Calculated properties

We ran DFT-r2SCAN on Er2Mg3Ru (space group P4/mmm) and found that its interband imaginary permittivity ε″ at 3 eV is 9.5 and its interband imaginary permittivity ε″ at 5 eV is 5.6.
We ran DFT-r2SCAN on Y4Pd2Ag (space group R-3m) and found that its ε1 at 633 nm is -4.2 and its ε2 at 633 nm is 7.7.
When Ba2Ag7In (space group P-4m2) is calculated with DFT-r2SCAN, the magnitude of the In quadrupole coupling constant is 136 MHz and the highest zero-field quadrupole resonance frequency of the In nuclei is 22.6 MHz.
We ran DFT-HSE06 on C26H18N4 (space group P-1) and found that its computed bandgap energy is 1.1 eV.
We ran DFT-r2SCAN on V4GeAsN2 (space group P-6m2) and found that its mean atoms-in-molecules (AIM) charge on V is 1.32 e, its mean atoms-in-molecules (AIM) charge on Ge is -0.82 e, its mean atoms-in-molecules (AIM) charge on As is -0.96 e and its mean atoms-in-molecules (AIM) charge on N is -1.75 e.
When HoNi4As2 (space group P42/mnm) is calculated with DFT-r2SCAN, the Vzz at the Ni nucleus is -1.56 ×10²¹ V/m², the Ni-site field-gradient asymmetry parameter is 0.01, the magnitude of the Ni quadrupole coupling constant is 6.11 MHz, the highest zero-field quadrupole resonance frequency of the Ni nuclei is 3.06 MHz, the Vzz at the As nucleus is 6.71 ×10²¹ V/m² and the As-site field-gradient asymmetry parameter is 0.73.
We ran DFT-r2SCAN on CaCuRhO4 (space group Imma) and found that its local magnetic moment on Cu is 0.37 μB and its local magnetic moment on Rh is -0.30 μB.
When SrCaPtAl (space group R3m) is calculated with r2SCAN+rVV10, the shear modulus is 7.1 GPa, the modulus of elasticity in tension is 19.7 GPa, the Poisson coefficient is 0.39, the ρ_calc is 4.65 g cm⁻³, the hydrostatic bulk modulus is 25.7 GPa and the elastic anisotropy index Aᵁ is 2.0.
We ran DFT-r2SCAN on Y3GaO (space group Cmcm) and found that its Y 4d contribution to N(EF) in states per eV per Y atom is 0.70, its Ga 4s contribution to N(EF) in states per eV per Ga atom is 0.014, its Ga 4p contribution to N(EF) in states per eV per Ga atom is 0.22 and its O 2p contribution to N(EF) in states per eV per O atom is 0.030.
We ran DFT-r2SCAN on HfCo2SiB (space group I4mm) and found that its ρλ along the worst axis is 15.5 ×10⁻¹⁶ Ω m².
When RbLiTeO4 (space group I-4) is calculated with r2SCAN+SOC, the SOC-corrected r2SCAN band gap is 3.72 eV.
We ran DFT-r2SCAN on PdRh2S4 (space group Fd-3m) and found that its plasma frequency is 2.68 eV, its root-mean-square Fermi velocity is 2.69 ×10⁵ m/s and its ρ·λ is 21.1 ×10⁻¹⁶ Ω m².
We ran r2SCAN+rVV10 on Rb2PdTe2 (space group Immm) and found that its second-order elastic constant C11 is 69.8 GPa, its second-order elastic constant C12 is 19.0 GPa, its second-order elastic constant C13 is 10.9 GPa, its second-order elastic constant C22 is 37.9 GPa, its second-order elastic constant C23 is 15.2 GPa and its second-order elastic constant C33 is 41.4 GPa.
When RbRaVS4 (space group P21/m) is calculated with DFT-HSE06, the computed bandgap energy is 2.6 eV.
We ran DFT-r2SCAN on VCr3Ni12 (space group P4/mmm) and found that its density of states at the Fermi level is 0.86 per eV per atom.
We ran DFT-r2SCAN on KCu2F8 (space group I422) and found that its volume is 16 Å^3/atom.
When C12H10CoN6O6 (space group P21/c) is calculated with r2SCAN+rVV10, the number of electrons in occupied 2p states per N atom is 3.1, the band center ε_2p − E_VBM of occupied N states is -5.49 eV, the number of electrons in occupied 1s states per H atom is 0.5 and the band center ε_1s − E_VBM of occupied H states is -8.13 eV.
When Fe4RuAl5 (space group P4/mmm) is calculated with DFT-r2SCAN, the volume scaling exponent of the magnetic moment is 1.35 and the hydrostatic bulk modulus is 145 GPa.
We ran r2SCAN+rVV10 on ZrBr2Cl2 (space group P2/c) and found that its magnitude of the Br quadrupole coupling constant is 67.6 MHz, its highest zero-field quadrupole resonance frequency of the Br nuclei is 35.7 MHz, its Vzz at the Cl nucleus is -6.73 ×10²¹ V/m², its Cl-site field-gradient asymmetry parameter is 0.54, its magnitude of the Cl quadrupole coupling constant is 13.3 MHz and its highest zero-field quadrupole resonance frequency of the Cl nuclei is 6.96 MHz.
We ran DFT-r2SCAN on ordered Cs0.5Rb1.5CrO4 (space group P-3m1) and found that its Vzz at the Cs nucleus is -19.8 ×10²¹ V/m², its Cs-site field-gradient asymmetry parameter is 0.00, its magnitude of the Cs quadrupole coupling constant is 1.64 MHz, its highest zero-field quadrupole resonance frequency of the Cs nuclei is 0.351 MHz, its Vzz at the Cr nucleus is -0.50 ×10²¹ V/m² and its Cr-site field-gradient asymmetry parameter is 0.00.
We ran DFT-r2SCAN on Y3Ni4 (space group Cmcm) and found that its Y 4d contribution to N(EF) in states per eV per Y atom is 0.66 and its Ni 3d contribution to N(EF) in states per eV per Ni atom is 0.51.
When Cs2NaEuCl6 (space group Fm-3m) is calculated with r2SCAN+rVV10 shifted to the HSE06 gap, the RI (long-wavelength limit) is 1.67, the ion-clamped dielectric constant is 2.78, the index of refraction at 589 nm is 1.72, the direct optical absorption onset E_onset at 1 μm⁻¹ is 2.62 eV, the computed energy difference ΔE (absorption onset minus band gap) is 0.09 eV and the direct optical absorption onset E_onset at 10 μm⁻¹ is 7.75 eV.
When Nb3Sb2S6 (space group P63/mcm) is calculated with DFT-r2SCAN, the reflectance at 450 nm is 38 %, the reflectance at 550 nm is 38 %, the reflectance at 633 nm is 41 % and the reflectance at 650 nm is 41 %.
We ran DFT-r2SCAN on La5Ge3F (space group I4/mcm) and found that its magnetization M is 0.2 Bohr magnetons per atom.